{"compound": "Sr₃Cu₂Si₂", "space_group": "C2/m", "method": "r2SCAN", "shear modulus [GPa]": 21.5, "Young's modulus [GPa]": 55.3, "Poisson ratio": 0.29, "density [g/cm³]": 4.12, "hydrostatic bulk modulus [GPa]": 42.3, "universal anisotropy index": 0.18}